Computed values

Calculations on C at the N position in Zr$_2$AlN (P6$_3$/mmc, no. 194) (1 out of 8) with DFT (PBE) yield a mean density of states in a window of roughly ±0.4 eV centred on E$_F$ of 0.378 states/eV per atom.
Calculations on NiO (Fm-3m) with DFT (PBEsol) (remark: not the ground state; doubtful) yield a magnetic moment per atom of 0.61 μB/atom.
Calculations on the (110) surface of zinc-blende CdS (F-43m) (8.4 Å film) with HSE06@PBE yield a theoretical minimum direct band gap of 2.528 eV. In the lab, bulk CdS (sphalerite, F-43m) shows a band gap of 2.4 eV.
With MACE-MPA-0+D3(BJ) (machine-learned potential), we obtain for In$_6$Se$_5$S (Cm, no. 8) an incompressibility of 28 GPa.
Calculations on Hf$_2$Ta$_3$C$_5$ (C2/m, no. 12) with DFT (PBEsol) yield a unit-cell parameter a of 10.56 angstrom, a unit-cell edge length b of 3.183 angstrom and a c lattice constant of 7.801 angstrom.
Calculations on a thin film exposing the (0001) face of Sb (approx. thickness 7 Å, Sn instead of the outermost Sb) with hybrid DFT (HSE06) (remark: doubtful: this k-mesh is coarse for a metal) yield an E$_{vac}$ − E$_F$ of 4.41 eV.
With DFT (PBEsol), we obtain for an In$_3$GaN$_4$(11-20) slab (R3m, no. 160) (slab thickness = 5.2 Å) a CBM depth below vacuum of 4.60 eV.
Calculations on beta-ZrSi (Cmcm, no. 63) with DFT (PBE) (remark: doubtful) yield a Fermi velocity averaged over the Fermi surface of 4.861 10⁵ m/s.